First-principles data

Formula; Space group; Theory; Volume [Å³ per atom]
In2AlGaAs3Sb; #6; GGA-PBEsol; 26.9